1. SiO2/Si(001) (model 2), Si dangling bond (backed by three Si, a centre of the Pb family) near the interface, 1.1 Å into the Si from interface 1, total charge 0, reaction: Si-H → bare Si + H in a nearby bond: HISS (remark: one path at one site in one model; the same calculation in HSE06 missed its lab check) Ea (forward) 2.94 eV, Ea,rev 0.79 eV, EFS − EIS 2.14 eV
2. BPSG oxide with atomic ratios B/Si = 3/14 and P/Si = 2/14 (simulation cell Si28B6P4O75), reaction P-O + HBr → P-Br + H-O of one molecule with one P-O bond, lowest-lying among such bonds considered: r²SCAN+rVV10 (remark: this method missed its lab check on reaction energies; the glass is a bond-switching model) energy of the product minus that of the free molecule plus the empty glass -0.06 eV
3. normal As–As bond plus one extra Cl atom near the interface of Al2O3 with As-terminated In0.5Ga0.5As(001), 1.2 Å deep in In0.5Ga0.5As, interface 1, top As-terminated In0.5Ga0.5As(001)/Al2O3 interface: DFT (r2SCAN) (remark: one site in one model; one charge is only metastable; the passivant doesn't stay bonded at the defect; includes a wider rearrangement of the stack; the same calculation in HSE06 missed its lab check) defect transition level (+1/0) above EV of In0.5Ga0.5As -0.88 eV, defect transition level (0/-1) above EV of In0.5Ga0.5As -0.04 eV
4. HfZrO4 (space group Pc), N on O's site next to Si on Hf's site, polar orthorhombic phase, Hf and Zr in alternate (001) planes, charge 0, spin 1/2, on the O site with 2 Hf and 1 Zr at a mean 2.11 Å, about C1 symmetry, nucleus: Hf with 6 O at 2.10 to 2.22 Å and 1 N at 2.25 Å, 2.25 Å from the atom with the most spin: hybrid DFT (HSE06) (remark: this charge is never the stable one; the isotropic part lacks core polarization) principal component of A(¹⁷⁷Hf) with the smallest absolute value -19.9 MHz, ¹⁷⁷Hf HFC principal value Aii (second largest in magnitude) -20.7 MHz, largest-magnitude principal value of the ¹⁷⁷Hf hyperfine tensor -22.4 MHz
5. amorphous oxide of In and Zn in the atomic ratio 2:1, In atom (bonded to 6 O; to 5 O without the defect; 2.63 Å from the defect) at interstitial H (charge +1; as a hydroxyl; nearest metals In at 2.6 Å, In at 2.6 Å, In at 2.6 Å, In at 2.7 Å and Zn at 2.8 Å): HSE06 on r²SCAN geometries (remark: such values missed their lab check, which had only other elements; a learned potential made the glass; includes a lasting rearrangement of the glass) ¹¹⁵In nuclear quadrupole coupling constant (C_Q) 117 MHz
6. zirconium(III) nitride (space group #225), substitutional germanium impurity at the zirconium site (GeZr), Δμi ≤ 0 and vacancy E_f ≥ 0 as the only bounds on the rich limits, no limits from other compounds: optB86b-vdW on r²SCAN geometries (remark: not checked against measurements) solution energy of Ge under Zr-rich conditions, relative to bulk Ge 4.89 eV, solution energy of Ge under N-rich conditions, relative to bulk Ge 2.07 eV
7. aluminium arsenide, hydrogen-carbon pair (H(i)–C(As)), charge -2, C2v symmetry, local vibrational mode: the 10th highest of 14, mostly of atoms other than the defect's H and C, in a phonon gap: DFT (r2SCAN) mode kinetic energy fraction on Al at 1.79 Å from the defect H atom (higher value of 2 such neighbors) 0.17, fractional contribution to the mode's kinetic energy from the smaller contributor of 2 aluminum atoms 1.79 Å from the defect's hydrogen 0.16, mode kinetic energy fraction on Al at 1.98 Å from the defect C atom (higher value of 2 such neighbors) 0.15, fractional contribution to the mode's kinetic energy from the smaller contributor of 2 aluminum atoms 1.98 Å from the defect's carbon 0.14, fractional contribution of a nearby aluminum atom to the kinetic energy of the mode (greater of 2 such contributions) 0.07, fraction of the mode's kinetic energy on a nearby Al atom (smaller contribution of 2 such atoms) 0.06
8. amorphous SiO2 surface with a coverage of 4.1 OH/nm², etch step (*O)SiF3 + HCl(g) + NH3(g) → *OH + NH3(g) + SiClF3(g) (HCl breaking the last Si-O back bond, with NH3 as the proton's relay; once the site has reacted with 2 HF), scission of the 1.60 Å bond at the Si with starting bonds Si-F 1.56, 1.57, 1.57 Å and Si-O 1.60 Å, in-plane cell area 1.45 nm²: r²SCAN+rVV10 (remark: not checked against measurements; one patch of a glass that a learned potential made; one site of one small amorphous model; the product is barely a minimum; the surface is metastable, as it has a lower form) relative energy of the adsorbed product state (separated reactants = 0) -0.52 eV, E_des (both gaseous products together) 0.87 eV
9. slab model of the tetragonal HfO2 (112) surface (P42/nmc, free-standing, 8 cation layers), hkl in the 3.6 × 3.6 × 5.2 Å cell setting, O → 2 F substitution at a coverage of 3 per 36 Å² on each surface: one-shot HSE06 on r²SCAN+rVV10 orbitals and geometries (remark: this method missed its lab check; it may have no barrier to the lower form; only metastable; the k-mesh can miss a band edge) ionisation potential from the bulk valence band maximum at the higher-vacuum-level face 10.82 eV, ionization energy from the bulk VBM at the surface with the lower vacuum level 10.77 eV
10. amorphous oxide of In and Ga in the atomic ratio 1:1, O atom (bonded to 2 In and 1 Ga at 1.85 to 2.22 Å), quenched structure 7, no defects: HSE06 on r²SCAN geometries (remark: such values missed their lab check; a learned potential made the glass) ¹⁷O NMR quadrupolar coupling parameter C_Q 4.81 MHz
11. In-Ga-Zn oxide (amorphous, 3:2:1 metal atomic ratio), Zn atom (bonded to 4 O at 1.92 to 2.04 Å), quenched structure 5, no defects: DFT (r2SCAN) (remark: such values missed their lab check; a learned potential made the glass; the sign means little, as η is near 1) electric quadrupole interaction constant C_Q(⁶⁷Zn) -18.5 MHz, η (EFG) 0.95
12. one-electron reduction of aqueous [WOCl2(OH)2(H2O)]⁻ to [WCl2(OH)4]²⁻: PBE0-D3(BJ)/SMD//B3LYP-D4 with no outer waters and a literature proton hydration energy (remark: the same calculation in ωB97M-V/SMD missed its lab check; the method's mean absolute error on like measurements is 0.38 V) standard reduction potential vs. SHE -1.36 V
13. surface reaction between Al(CH3)2* and RhCl(CO)2* giving Al(CH3)2Cl* and Rh(CO)2* on rhodium (211): harmonic transition-state theory on r²SCAN+rVV10//rev-vdW-DF2 (remark: the same calculation in rev-vdW-DF2 missed its lab check on barriers; the slab's lower magnetic state isn't used; further bonds break past the saddle) 200 °C forward rate constant per site at unit coverages, log10(k/s⁻¹) 9.5, 300 °C forward rate constant per site at unit coverages, log10(k/s⁻¹) 10.0, 400 °C forward rate constant per site at unit coverages, log10(k/s⁻¹) 10.3, base-10 logarithm of the per-site reverse rate constant in s⁻¹ at 300 °C and unit coverages 10.5
14. monoclinic zirconium oxide (space group #14), oxygen-titanium pair (O(i)–Ti(Zr)), energetically preferred configuration in each charge state: DFT (r2SCAN) (remark: the supercell may bias an open shell's anisotropy; not checked against measurements) lowest eigenvalue of the elastic dipole tensor in charge state +1, with the Fermi level at the VBM (positive for lattice expansion) -8.2 eV, intermediate principal value of the force dipole tensor (elastic dipole, positive for dilation of the crystal) in the +1 charge state, EF at the valence band top 4.2 eV, maximum eigenvalue of the elastic dipole tensor Pij for q = +1 and EF = E_VBM (positive = expansive) 6.7 eV
15. bare tetragonal SrTiO3(001), SrO-ended, ordered monolayer of the sulfonic acid C18H38O3S (R-SO3H → RSO3* + H*, R = octadecyl, H* on a surface anion), 2.2 × 10¹⁴ molecules/cm², 2 per cell: rev-vdW-DF2 (remark: this kind of calculation missed its lab check; such changes were mostly too negative) work function change upon coating (vacuum level shift, no band bending) 1.63 eV
16. amorphous form of Ga2O3, Ga atom (bonded to 4 O; 2.07 Å from the defect) at an O vacancy (charge +2; the missing O was bonded to 3 Ga; nearest metals Ga at 1.9 Å, Ga at 2.1 Å, Ga at 2.4 Å, Ga at 3.5 Å and Ga at 3.5 Å): DFT (r2SCAN) (remark: not checked against measurements; a learned potential made the glass; without the cell's charged background, about 0.2 eV higher per unit of positive charge; with the core hole its sign may differ) Ga 1s binding energy shift in the initial-state approximation, relative to the Ga mean in the pristine film 0.46 eV, initial-state Ga 1s core-level binding energy shift relative to the same atom in the defect-free structure 0.39 eV
17. one N atom on free-standing graphene with a Stone-Wales defect, at the transition state for passing through: HSE06-D3(BJ) on r²SCAN+rVV10 geometries (remark: bonds of the sheet break open) net magnetic moment 1 Bohr magnetons
18. bare (110)-oriented Mo, band of the torsion of CH3 bonded to three Mo (mixed with the rock of CH3 bonded to three Mo; one mode per cell) at the reacting site after the step AlMe2(OiPr) → AlMe(OiPr)* + Me*, cell area 1.1 nm²: DFT-PBEsol (remark: such values missed their lab check in r2SCAN+rVV10; the product may have lower forms) vibrational frequency in the harmonic approximation 456 cm⁻¹
19. the gas-phase oxidative addition Ru(C2H5)Cp(CO) + HF → RuH(C2H5)CpF(CO): PW6B95-D3(BJ)//ωB97X-D3(BJ) (remark: the same calculation in ωB97M-V missed its lab check on transition metals' reaction enthalpies; a species has a lower, rearranged form; the path may end in a higher isomer of the product) ΔH of reaction at 298 K 37.1 kJ mol⁻¹
20. alpha-quartz GeO2 (space group P3121), vacancy of Ge next to interstitial H, charge 0, spin 1/2, about C1 symmetry, nucleus: O with 1 Ge at 1.78 Å, with the most spin: hybrid DFT (HSE06) isotropic hyperfine interaction with the oxygen-17 nucleus -38.5 MHz, anisotropic ¹⁷O hyperfine coupling constant b (A∥ = a + 2b) -138 MHz, quadrupolar coupling constant χ of oxygen-17 -14.8 MHz, quadrupole asymmetry parameter 0.83, local spin population from Voronoi analysis 0.960 electrons, l = 0 projected spin population in the atom's PAW sphere 0.012 electrons
21. AlH(CH3)2I_ads + Cu_ads → AlH(CH3)I_ads + Cu(CH3)_ads on the θ-CuAl2(101) surface terminated by both Al and Cu: harmonic transition-state theory on optB88-vdW//rev-vdW-DF2 (remark: the same calculation in rev-vdW-DF2 missed its lab check on barriers; the barrier may be far too high, as the path may not begin at the reactant's lowest pose; only an estimate, as no saddle converged; further bonds break past the saddle) base-10 logarithm of the per-site reverse rate constant in s⁻¹ at 300 °C and unit coverages 6.0
22. clean (2×2) adatom-reconstructed Si(111) surface, with rest atoms, after uptake of 19.5 F atoms/nm², removal of one surface atom as SiF3(g), 1.53 nm² surface cell: r²SCAN+rVV10 (remark: not checked against measurements; a rebuilt layer, which a real surface needn't reach; an upper bound) ΔE_rem (minimum over sites found, any ligands supplied by the surface) 3.16 eV
23. dizinc stannate (space group #91), interstitial palladium (Pd(i)): hybrid DFT (HSE06) minimum Pd–O interatomic distance in charge state +4 1.99 Å, minimum Pd–O interatomic distance in charge state +3 2.02 Å, minimum Pd–O interatomic distance in charge state +2 2.12 Å, minimum Pd–O interatomic distance in charge state +1 1.99 Å, minimum Pd–O interatomic distance in charge state 0 1.98 Å
24. anatase TiO2 (space group I41/amd), Y on Ti's site, net spin 1 μB at charge 0 and 0 μB at charge -1: HISS + one-dimensional multiphonon theory with HSE06 coupling (remark: the same atoms are lower as another defect; other routes probably dominate; such values missed their lab check badly, and real capture can be far faster) direct multiphonon electron capture cross-section at 300 K, charge state 0 7.2e-22 cm²
25. amorphous oxide of Ga and Zn in the atomic ratio 5:1, O atom (neighbours Ga at 1.87 Å (which has 4 O), Ga at 1.88 Å (4 O), Ga at 1.91 Å (3 O); 2.73 Å from the defect) at interstitial H (charge -1; as H on metal; nearest metals Ga at 1.6 Å, Zn at 2.2 Å, Zn at 2.8 Å, Ga at 2.9 Å and Ga at 3.0 Å): DFT (r2SCAN) (remark: not checked against measurements; a learned potential made the glass; usually not the lowest form at this charge; without the cell's charged background, about 0.2 eV higher per unit of positive charge; with the core hole its sign may differ) O 1s binding energy shift in the initial-state approximation, relative to the O mean in the pristine film 0.68 eV, initial-state O 1s core-level binding energy shift relative to the same atom in the defect-free structure -0.26 eV
26. diffusion of the pair of substitutional S and a vacancy on Ni sites along the coincidence interface of NiAl(110) with two sheets of graphene, surface cell ratio 9:20, relative rotation 30°, residual graphene strain 0.8% / -1.2%: RPBE+D4 (remark: the same calculation in r2SCAN missed its lab check; an idealized interface) ΔE_seg (reference: same defect in bulk NiAl, negative = segregation favored) -2.63 eV
27. gallium monophosphide, vacancy-nitrogen pair (VGa–NP), energetically preferred configuration in each charge state: DD-r²SCAN (remark: not checked against measurements) relaxation volume in charge state -1 with the Fermi level at the valence band maximum -22.1 Å^3, charge-state -1 relaxation volume, Fermi level pinned to the conduction band edge -19.2 Å^3, dΔE_f/dε for (001) in-plane biaxial strain (positive in tension), q = -1, εF = 0 at the VBM 143 meV/%, strain sensitivity of the defect formation energy under [110] uniaxial tensile stress, signed minimum over orientations (q = -1, Fermi level at VBM) 21 meV/%, max ∂E_form/∂ε for [110] uniaxial stress, tension positive, maximum taken over orientations, charge state q = -1, εF = VBM 119 meV/%
28. adsorbed PH3 on β-Si3N4(10-10) with surface densities of 4.5 nm⁻² NH2 and 4.5 nm⁻² NH, 0.76 intact molecules per nm²: rev-vdW-DF2//r²SCAN+rVV10 (remark: not checked against measurements) adsorption energy, negative when adsorption is favourable -0.31 eV
29. elemental tantalum (space group #229), Ge randomly substituted for Ta, defect-to-lattice-site ratio 3.0:100: LDA on PBEsol geometries DOS at EF 1.2 states/(eV atom)
30. aluminium nitride, substitutional vanadium impurity at the aluminum site, net magnetization 1 μB (q = +1), 2 μB (q = 0): DD-r²SCAN (+/0) defect level above the top of the valence band 2.55 eV, donor ionization energy (+/0) 4.10 eV
31. reaction Ru(cymene)(chd)* → Ru(chd)* + cymene* on Ru(10-15) precovered with 0.6 cymene per nm², 1.69 nm² cell, chd: 1,3-cyclohexadiene, cymene: p-cymene: harmonic transition-state theory on r²SCAN+rVV10//rev-vdW-DF2 (remark: the same calculation in rev-vdW-DF2 missed its lab check on clean surfaces' barriers; the barrier may be far too high, as the path may not begin at the reactant's lowest pose; the search may have missed a lower arrangement of the layer; may be too fast, as any rise to the separated fragments isn't counted) common logarithm of the reaction probability per surface collision from the gas phase at 300 °C, layer blocking not included 0.0
32. calcium difluoride (space group #225), calcium-vacancy-assisted migration of calcium-site tin, path: the lowest for long-range travel, charge 0: DFT (r2SCAN) (remark: a rival form or path lies close; not checked against measurements) migration volume (positive if pressure raises the barrier) 16.4 Å^3, dE_m/dε for in-plane biaxial strain, (001) plane (ε > 0 in tension, min. over orientations) -190 meV/%, dE_m/dε for in-plane biaxial strain, (001) plane (ε > 0 in tension, max. over orientations) -42 meV/%, minimum strain derivative of the migration barrier over orientations, uniaxial stress along [110] (tensile strain positive) -92 meV/%, maximum strain derivative of the migration barrier over orientations, uniaxial stress along [110] (tensile strain positive) 70 meV/%